Computed values

Task: estimate the r2SCAN-D4/SMD//B3LYP-D4 result for the cleavage of the Y–O bond by aqueous HF₂⁻ in the Y(OH)₂(H₂O)-OY(OH)₂(H₂O) cluster model of Y₂O₃ (3 further explicit waters, etchant at 1 mol/L, a path on which the metal first binds the new group) (remark: this method missed its lab check; the metal has fewer neighbors than in many solids, so may react far more easily than its film; the metal may hold too few waters; ωB97M-V's barriers on metals are below measured ones; forms with a further bridge, which can be much lower, were left out).
Answer: maximum Gibbs energy rise from the reactants or any minimum to a later transition state at 25 °C 31.8 kJ/mol and decadic logarithm of the Eyring–Polanyi rate per bond in s⁻¹ at 25 °C with etchant at 1 mol dm⁻³ 7.2

Task: estimate the PBE0-D3(BJ)/SMD//B3LYP-D4 result for the aqueous oxidation of the Si-Si bond of SiH(OSiH3)2-SiH3 (a cluster model of silicon's native oxide) by H2SO5 (3 further explicit waters, etchant at 1 mol/L, its parts already together, one-step oxidation) (remark: this method missed its lab check).
Answer: maximum Gibbs energy rise from the reactants or any minimum to a later transition state at 25 °C 94.4 kJ/mol and log10 of the reaction rate per bond in 1/s from the Eyring equation at 25 °C with the preassociated etchant complex at 1 M -3.7

Task: estimate the ωB97M-V/C-PCM//B3LYP-D4 result for the aqueous oxidation of the Si-Si bond of SiH-Si at a corner of a ten-atom cage cut from silicon and capped with H, as on a (111) face (a cluster model of silicon) by H2O2 with NH3 (3 further explicit waters, etchant at 1 mol/L, its parts already together, an alternative to the lowest path found, multistep oxidation) (remark: this method missed its lab check).
Answer: maximum Gibbs energy rise from the reactants or any minimum to a later transition state at 25 °C 96.1 kJ/mol

Task: estimate the PBE0-D3(BJ)/SMD//B3LYP-D4 result for the reaction in water of the OH⁻ anion with the silicon nitride model compound SiF₃-NHSiH₃ to break the Si–N bond (6 further explicit waters, etchant at 1 mol/L, associative path) (remark: this method missed its lab check; ωB97M-V's Si-N barriers are far below those from measured etch rates).
Answer: maximum Gibbs energy rise from the reactants or any minimum to a later transition state at 25 °C 58.7 kJ/mol and decadic logarithm of the Eyring–Polanyi rate per bond in s⁻¹ at 25 °C with etchant at 1 mol dm⁻³ 2.5

Q: What does r2SCAN-D4/SMD//B3LYP-D4 give for the aqueous-phase oxidation of GeH₂(OH)-SeGeH₃ (a model cluster for GeSe) with H₂O₂ at the Ge-Se bond (3 further explicit waters, etchant at 1 mol/L, an alternative to the lowest path found, multistep oxidation) (remark: this method missed its lab check)?
A: The maximum Gibbs energy rise from the reactants or any minimum to a later transition state at 25 °C is 74.1 kJ/mol.

Q: What does LC-ωPBE-D3(BJ)/SMD//B3LYP-D4 give for Si-C bond breaking by F⁻ in the water-solvated Si(CH₃)(OH)₂-CH₃ cluster model of a low-dielectric-constant organosilicate (3 further explicit waters, etchant at 1 mol/L, an alternative to the lowest path found, dissociative path) (remark: this method missed its lab check; rough, as a constrained structure stands in for a saddle)?
A: The maximum Gibbs energy rise from the reactants or any minimum to a later transition state at 25 °C is 209.1 kJ/mol.

Q: What does ωB97M-V/SMD//B3LYP-D4 give for the aqueous cleavage of the Sn-O bond of Sn(OH)3-OSn(OH)3 (a cluster model of SnO2) by H3PO4 (1 further explicit water, etchant at 1 mol/L, an alternative to the lowest path found, a path on which the metal first binds the new group) (remark: this method missed its lab check; the metal has fewer neighbors than in many solids, so may react far more easily than its film; the metal may hold too few waters; ωB97M-V's barriers on metals are below measured ones; forms with a further bridge, which can be much lower, were left out)?
A: The maximum Gibbs energy rise from the reactants or any minimum to a later transition state at 25 °C is 48.4 kJ/mol.

Task: estimate the r2SCAN-D4/SMD//B3LYP-D4 result for aqueous-phase HF attack cleaving the B–O linkage of a B(OH)₂-OSi(OH)₃ cluster representing borosilicate glass (2 further explicit waters, etchant at 1 mol/L, associative path) (remark: this method missed its lab check).
Answer: maximum Gibbs energy rise from the reactants or any minimum to a later transition state at 25 °C 46.9 kJ/mol and decadic logarithm of the Eyring–Polanyi rate per bond in s⁻¹ at 25 °C with etchant at 1 mol dm⁻³ 4.6

Task: estimate the ωB97M-V/C-PCM//B3LYP-D4 result for the H₂F₃⁻ pathway for Si–O cleavage of the SiO_xN_y model cluster Si(NH₂)₃-OSiH₃ in water (3 further explicit waters, etchant at 1 mol/L, an alternative to the lowest path found, associative path) (remark: this method missed its lab check).
Answer: maximum Gibbs energy rise from the reactants or any minimum to a later transition state at 25 °C 81.5 kJ/mol

Task: estimate the PBE0-D3(BJ)/SMD//B3LYP-D4 result for aqueous Si–N bond cleavage in Si(NH₂)₂(OH)-NH₂ (Si3N4 cluster model) by H2O with the assistance of NH₃ (3 further explicit waters, etchant at 1 mol/L, direct path with no adduct) (remark: this method missed its lab check; ωB97M-V's Si-N barriers are far below those from measured etch rates).
Answer: maximum Gibbs energy rise from the reactants or any minimum to a later transition state at 25 °C 55.4 kJ/mol and decadic logarithm of the Eyring–Polanyi rate per bond in s⁻¹ at 25 °C with etchant at 1 mol dm⁻³ 3.1

Task: estimate the PBE0-D3(BJ)/SMD//B3LYP-D4 result for the attack of HF in water that breaks the Si-Si bond of SiF₃-Si(SiH₃)₂GeH₃ (a model cluster for SiGe) (3 further explicit waters, etchant at 1 mol/L, associative path) (remark: this method missed its lab check; B3LYP-D4 and ωB97M-V disagree, so the saddle may be misplaced).
Answer: maximum Gibbs energy rise from the reactants or any minimum to a later transition state at 25 °C 97.3 kJ/mol and decadic logarithm of the Eyring–Polanyi rate per bond in s⁻¹ at 25 °C with etchant at 1 mol dm⁻³ -4.3

Q: What does ωB97M-V/C-PCM//B3LYP-D4 give for acid attack by aqueous H₃O⁺ on the silicon nitride model cluster SiF₃-NHSiH₃ with hydrolysis of its Si–N bond (4 further explicit waters, etchant at 1 mol/L, associative path) (remark: this method missed its lab check; probably too high, as the hydronium must stay beside the bond; ωB97M-V's Si-N barriers are far below those from measured etch rates)?
A: The maximum Gibbs energy rise from the reactants or any minimum to a later transition state at 25 °C is 58.7 kJ/mol and the decadic logarithm of the Eyring–Polanyi rate per bond in s⁻¹ at 25 °C with etchant at 1 mol dm⁻³ is 2.5.

Task: estimate the PBE0-D3(BJ)/SMD//B3LYP-D4 result for the reaction of H₃PO₄ with Y(OH)F(H₂O)–OY(OH)₂(H₂O) (model compound for Y₂O₃) that cleaves the Y–O linkage in aqueous solution (3 further explicit waters, etchant at 1 mol/L, a path on which the metal first binds the new group) (remark: this method missed its lab check; the vibrations don't confirm a saddle; the metal has fewer neighbors than in many solids, so may react far more easily than its film; the metal may hold too few waters; ωB97M-V's barriers on metals are below measured ones; forms with a further bridge, which can be much lower, were left out).
Answer: maximum Gibbs energy rise from the reactants or any minimum to a later transition state at 25 °C 39.6 kJ/mol and decadic logarithm of the Eyring–Polanyi rate per bond in s⁻¹ at 25 °C with etchant at 1 mol dm⁻³ 5.9

Q: What does PBE0-D3(BJ)/SMD//B3LYP-D4 give for the scission by HF(aq) with H₃PO₄(aq) of the Si–N bond in the Si(NHSiH₃)₂F-NHSiH₃ cluster model of SiN_x (3 further explicit waters, etchant at 1 mol/L, its parts already together, an alternative to the lowest path found, associative path) (remark: this method missed its lab check; ωB97M-V's Si-N barriers are far below those from measured etch rates)?
A: The maximum Gibbs energy rise from the reactants or any minimum to a later transition state at 25 °C is 42.1 kJ/mol.

Q: What does ωB97M-V/SMD//B3LYP-D4 give for Si–N hydrolysis at Si(NH₂)₂-NH in cyclic Si(NH₂)₂NH(SiH₂NH)₃ (silicon nitride cluster model, aq, H₃PO₄-assisted) (3 further explicit waters, etchant at 1 mol/L, associative path) (remark: this method missed its lab check; probably overstates the barrier, as another protonated group would leave first; another path, with a much lower barrier, may be taken instead; ωB97M-V's Si-N barriers are far below those from measured etch rates)?
A: The maximum Gibbs energy rise from the reactants or any minimum to a later transition state at 25 °C is 52.9 kJ/mol and the decadic logarithm of the Eyring–Polanyi rate per bond in s⁻¹ at 25 °C with etchant at 1 mol dm⁻³ is 3.5.

Q: What does ωB97M-V/C-PCM//B3LYP-D4 give for HF₂⁻ attack, with NH₄⁺, on the Si-Si bond of SiF₂-Si in water, at an edge site of a ten-atom Si cluster capped with H that models a Si(100) surface (3 further explicit waters, etchant at 1 mol/L, its parts already together, an alternative to the lowest path found, associative path) (remark: this method missed its lab check; rough, as a constrained structure stands in for a saddle)?
A: The maximum Gibbs energy rise from the reactants or any minimum to a later transition state at 25 °C is 54.1 kJ/mol.